crystal & symmetry & method & magnetic moment per atom [Bohr magnetons per atom] \\
\hline
TiCrMnIr & F-43m & r2SCAN & 0.50 \\